DFT results

We ran PW91 on the (110) face of TaVC2 (P4/mmm) (8.6 Å film) and found that its electron work function is 3.84 eV.